* Ca3PdAl3Ge2 [P-62m], (10-10) surface, 6.0 Å film: r2SCAN+SOC (remark: doubtful: it includes the strain energy of another functional's geometry) surface energy 1.19 J/m^2
* Ti4VN4 [I4/m]: r²SCAN formation enthalpy -1.72 eV per atom
* MgSc2Pd4Sn [R-3m]: PET-MAD-S 1.6 (machine-learned potential) modulus of rigidity (Hill average) 31.82 GPa, Young's modulus (Voigt–Reuss–Hill average) 86.92 GPa, C11 171.5 GPa, C12 84.80 GPa, C13 68.87 GPa, C33 182.8 GPa
* BaBi2O4 [R-3m], sheet, 1 layer: HSE06+BSE binding energy of the lowest zero-momentum exciton 1.272 eV, E_X (lowest bright state) 2.826 eV
* Hf4Ta3NbN4 [I4mm]: MACE-MPA-0 (machine-learned potential) modulus of rigidity (Hill average) 110.6 GPa, Young's modulus (Voigt–Reuss–Hill average) 290.0 GPa, maximum phonon frequency at Γ (simulation cell) 551.9 cm^-1, excess enthalpy over a mechanical mixture of P4/nmm HfNbN and P4/nmm HfTaN 0.556 meV/atom, isotropic Poisson ratio (VRH) 0.312, longitudinal wave velocity of the polycrystalline aggregate 5.374 km s⁻¹
* Sc3Ir2In3, (10-10) film, about 13 Å thick (on the ordered crystal's own axes), with Y for the outermost Sc: GGA-PBEsol WF 3.17 eV
* Sc2RhZn(110) [P4/mmm], 9.1 Å thick film: r²SCAN WF 3.76 eV
* Ga7AlN5P3 [P3m1], substitutional As impurity at the N site (AsN) (site 5 of 5), sublattice concentration 1/15: r²SCAN DOS near E_F (about ±0.4 eV) 0.037 states/eV per atom
* KIrTeSe [C2/m]: DFT-LDA hole effective mass m_h* harmonically averaged over directions 0.936 m0
* Zr3Ti3Ge2P [P-62m], substitutional Nb impurity at the Ti site (NbTi), sublattice concentration 1/9: HSE DOS near E_F (about ±0.4 eV) 0.288 states/eV per atom
* Cu2In2Sb(100) [C2/m], 12.9 Å thick film: optB86b-vdW WF 4.23 eV
* SrO2(100) [Cmcm], 10.3 Å thick film: HSE calculated energy gap 3.96 eV
* CaSn2Bi2 [Cmcm]: HSE (remark: doubtful: it includes the strain energy of another functional's geometry) formation enthalpy -0.25 eV per atom
* MgNi2Si2 [I4/mmm]: GGA-PBEsol DOS near E_F (about ±0.2 eV) 0.495 states/eV per atom, modulus of rigidity (Hill average) 27.95 GPa, Young's modulus (Voigt–Reuss–Hill average) 78.30 GPa, C11 178.9 GPa, C12 79.17 GPa, C13 119.8 GPa
* Co2CrS4 [P-42m]: vdW-DF-C09 (remark: doubtful) volume per atom 17.4 A^3/atom
* RbGeFBr2 [P2_1/m], substitutional Ga impurity at the Ge site (GaGe), sublattice concentration 1/6: HSE unit-cell parameter a 5.744 angstrom, lattice constant b 8.133 angstrom, c 8.195 angstrom, average nearest-neighbor distance at the doped site 1.815 angstrom, volume change per atom -0.005 %
* GaAl5As4Sb2 [P2]: GGA-PBEsol calculated max. energy gap near E_F 0.683 eV, calculated HOMO-LUMO gap 0.683 eV
* Ruddlesden-Popper Ba2SnO4 [I4/mmm], Na substituting for Ba, 1 in 10: r2SCANh calculated max. energy gap near E_F 4.056 eV, calculated HOMO-LUMO gap 0.000 eV, total spin moment m_s of the cell 1 μ_B, largest local spin magnetic moment μ_spin 0.168 μ_B
* ScIrGa2(001) [P2_1/m], 9.6 Å thick film: r²SCAN surface energy 1.24 J/m^2
* TaVMoC2 [R3m], (11-20) surface, 9.1 Å film: HISS+SOC DOS near E_F (about ±0.2 eV) 0.369 states/eV per atom
* Rb2TlP [Amm2]: r²SCAN volume per atom 38.1 A^3/atom
* Sr2Pt3AgGe4 [C222], Al substituting for Ge (site 3 of 3), 1 in 12: HISS DOS near E_F (about ±0.4 eV) 0.347 states/eV per atom
* GaAl3P3Sb [Cm]: HSE calculated energy gap 0.55 eV
* ScNbCo4 [F-43m], neutral O interstitial defect (O_i), 24-atom supercell, referenced to the pure elements: vdW-DF-cx (remark: doubtful: it includes the strain energy of another functional's geometry) E_f -1.99 eV
* NbMo2C3 [P-62c]: r²SCAN formation enthalpy -0.22 eV per atom
* Pt3B2 [R-3c]: GGA-PBEsol formation enthalpy -0.24 eV per atom
* FeZn2(110) [I4/mmm], 5.5 Å thick film: DFT-LDA magnetic moment 0.81 μB/atom
* Cs2Sb(010) [Pnma], 9.5 Å thick film: GGA-PBEsol (remark: doubtful: the gap is so narrow that the bands may be crossed or inverted) calculated energy gap 0.07 eV
* TiMo2Ge6 [C222], neutral missing Mo atom (VMo), 36 atoms per supercell: HSEsol DOS near E_F (about ±0.4 eV) 0.312 states/eV per atom
* Mg5YAg6 [P2/m]: BEEF-vdW formation enthalpy -0.22 eV per atom
* Sr2CaInN [P4/mmm]: r2SCAN+SOC DOS near E_F (about ±0.4 eV) 0.775 states/eV per atom
* InSnI3 [C2/m]: r²SCAN hole effective mass m_h* harmonically averaged over directions 0.501 m0